{"compound": "K2ReBr4Cl2", "space_group": "C2/m", "method": "HSE06", "calculated energy band gap [eV]": 2.68}
{"compound": "tetragonal Ca2CuN2", "space_group": "I4/mmm", "method": "HSE06", "calculated energy band gap [eV]": 0.00}
{"compound": "cubic AgPd2O4", "space_group": "Fd-3m", "method": "HSE06", "calculated energy band gap [eV]": 0.00}
{"compound": "Sc5IrGa2", "space_group": "I4/mcm", "method": "r2SCAN", "calculated energy band gap [eV]": 0.00}